r²SCAN gives an unsupported 0.44-nm-thick nanosheet with (112) faces, made of NbP (space group #109) (4 atomic layers thick, inequivalent surfaces, Nb termination on top) (remark: this method missed its lab check on elements' work functions; counted from a Fermi level inside its gap) a work function Φ averaged over both faces of 4.55 eV.
r²SCAN+rVV10 gives amorphous SiO2 with F (rearranged, 2.8 O replaced per nm², 2 F added per O removed) (1.45 nm² slab cell) (remark: one patch of a glass that a learned potential made) a ⟨q_Bader⟩ before modification, surface Si sites taking up 1 added F of 3.37 e, a mean QTAIM (Bader) atomic charge of surface Si in the modified surface, 1 added F attached of 3.38 e, a mean d(Si–O) of intact back bonds, pre-modification, surface Si receiving 1 added F of 1.619 Å and an average backbond length to O after the modification for surface Si bound to 1 of the added F (intact backbonds only) of 1.607 Å.
ωB97X-D3(BJ) gives the gas-phase reaction CH3C(O)OH + Si(OCH3)(OSiH3)3 → Si(OH)(OSiH3)3 + CH3OC(CH3)O (second reactant: a molecular model of a methoxy group; surface modeled: silica) an entropy of activation at 298 K and 1 bar (singlet pathway, from separated reactants) of -216.2 J/(mol K) and a zero-point vibrational energy contribution to the enthalpy of activation from separated reactants along the singlet path of -3.4 kJ mol⁻¹.
ωB97M-V/SMD//B3LYP-D4 predicts that Si–O bond cleavage in SiF3-OSi(OSiH3)3 (a cluster model of SiO2) by HF in aqueous solution (microsolvated by 3 extra waters, 1 mol/L etchant, associative route) (remark: this method missed its lab check) has a gas-phase ΔEel part of the activation Gibbs energy at 25 °C of 68.2 kJ mol⁻¹, a solvation contribution to the Gibbs free energy of activation (implicit solvent, 25 °C) of -37.3 kJ mol⁻¹, a zero-point vibrational energy (ZPVE) contribution to the Gibbs energy of activation at 25 °C of -2.5 kJ mol⁻¹, a thermal enthalpy contribution to the Gibbs free energy of activation at 25 °C of -2.5 kJ mol⁻¹ and an entropy term (-TΔS) of the free energy barrier at 25 °C of 6.0 kJ mol⁻¹.
CCSD(T)//ωB97X-D3(BJ) predicts that gaseous ZrCpMe2 (name: (cyclopentadienyl)dimethylzirconium) (remark: not checked against measurements) has a VIE of 6.22 eV, an adiabatic IE of 5.96 eV and an EA_v of 0.39 eV.
PBE0-D3(BJ) gives the gas-phase reaction Hf(OEt)4 + H2S → Hf(OEt)3(SH) + EtOH (remark: not checked against measurements) a 298 K reaction enthalpy of 27.1 kJ mol⁻¹ and a reaction entropy change at 298 K, 1 bar of 7 J/(mol K).
PBEsol gives wurtzite-type GaN with strontium substituted on 4.17% and silicon on 4.17% of the cation sites (zero pressure, one Ga44Sr2Si2N48 SQS) (remark: not checked against measurements) an a lattice parameter of 3.202 Å and a lattice parameter c of 5.215 Å.
B3LYP-D4/C-PCM gives the first transition state in the aqueous cleavage of the In-Sb bond of InCl2(H2O)-SbH2 (a cluster model of InSb) by acid hydrolysis with H3O⁺ (3 further explicit waters, etchant at 1 mol/L, hydrolysis; at this point: 2 H transfers) a length of the In–Sb bond to the leaving group of 2.767 Å and an imaginary-mode frequency νi (magnitude) of 480 cm-1.
DD-RSH-CAM gives Ir incorporated on the Ga sublattice (Ir_Ga) in GaAs (remark: spin-orbit coupling matters here, and is left out; less sure for a partly filled d or f shell) a (1+/0) level relative to the valence band maximum of 0.50 eV, a (1+/0) level's depth below the conduction band minimum of 1.07 eV, a (0/1−) level relative to the valence band maximum of 1.04 eV and a (0/1−) level's depth below the conduction band minimum of 0.53 eV.
transition-state theory on r²SCAN+rVV10 gives RuO4 adsorbed on a full inhibitor layer of benzaldehyde (bound by benzaldehyde → C7H5O* + ½ H2; 2.5 per nm²), less one molecule per cell, on bare ruthenium(0001) (A = 1.57 nm², P = 10 Pa) (remark: not checked against measurements; the adsorbed precursor has a lower state, perhaps behind a barrier; with estimated vibrations) a log10 of the equilibrium fractional coverage by the intact molecule at 250 °C, ignoring reactions of 0.0.
scalar-relativistic r²SCAN predicts that a free pair of neutral hydrogen and rhenium atoms (lowest-energy state found, μ > 0 for Re(δ+) polarity) has a net electric dipole at a pair distance of 0.7 Å of 0.70 D, a net electric dipole at a pair distance of 0.8 Å of 0.76 D, a net electric dipole at a pair distance of 0.9 Å of 0.78 D, a net electric dipole at a pair distance of 1 Å of 0.80 D, a net electric dipole at a pair distance of 1.1 Å of 0.83 D and a net electric dipole at a pair distance of 1.2 Å of 0.87 D.
ωB97X-D3(BJ) gives gaseous GaBr3(NCMe)⁺ (doublet, cation of: (acetonitrile)tribromogallium) a maximum Hirshfeld spin population ρs(Br) of 0.50 and a Hirshfeld spin population on the acetonitrile ligand of 0.00.
PBEsol gives TiO2 (anatase, 8 f.u. cell, 5 Zr in place of Ti) (single SQS, relaxed to zero stress) (remark: the same calculation in r2SCAN+rVV10 missed its lab check; these methods wrongly put other TiO2 phases below rutile) an energy difference ΔE relative to the rutile structure of -69.3 meV per formula unit.
HSE06 gives N incorporated on the O sublattice (N_O) in monoclinic HfO2 (O site with 3 Hf ligands, mean bond length 2.08 Å, net spin moment 0 μB when the charge is +3 and 1 μB when it is +2, metastable geometry at charge +3) (remark: one charge is never the lowest (negative U); a lower electronic state was found; from an extrapolated curve; such barriers missed their lab check, and real ones can be far lower) a classical electron-capture energy barrier from the crossing of the configuration-coordinate curves, initial charge +3 of 2.32 eV.
detailed balance with unit sticking on RPBE//rev-vdW-DF2 predicts that NO(ads) on Ni(111) (remark: the same calculation in rev-vdW-DF2 missed its lab check on binding energies) has a log10 k_des(200 °C) in s⁻¹ of -3.5, a log10 k_des(300 °C) in s⁻¹ of 0.0 and a log10 k_des(400 °C) in s⁻¹ of 2.5.
LDA predicts that wurtzite Al0.67Sc0.33N with B on 16.7% of the cation sites ((0001) film at -1% biaxial strain, one quasi-random Al24Sc16B8N48 cell, uniform polarization reversal through the layered hexagonal structure) has a half the switched polarization along c of 106.3 μC/cm².